{"formula": "C2 Nb1 Ta1", "sg": "#2", "xc": "DFT (PBEsol)", "near-Fermi-level density of states (DOS, window half-width ≈ 0.4 eV) [states/eV per atom]": 0.337}